antiparallel bilayer of boron phosphide on WS2 in AbA Ac stacking, stacking order: bottom → top, anions: uppercase, in-plane lattices: strained to match by optB86b-vdW (remark: not checked against measurements; sensitive to the choice of valence shells) => energy relative to AbA Ba stacking 24.99 meV per unit cell, interlayer spacing between the facing atomic planes 3.679 Å